Calculated properties

compound & system & theory & remark & layer-9-to-top-layer segregation energy, negative values favour segregation [eV] \\
\hline
clean Si(001)-2×1 at an in-plane strain of +3.0% & neutral Bi atom on Si's site, 2.51 nm² cell & HSE06-D3(BJ)//r2SCAN+rVV10 & r2SCAN+rVV10 missed its lab check; a bare dimer is flat rather than buckled in some state; a structure isn't fully relaxed; its electronic state is in doubt; on this stretched face a flat dimer may be lower; the reference has a trapped carrier, so it depends on that one's depth & -1.84 \\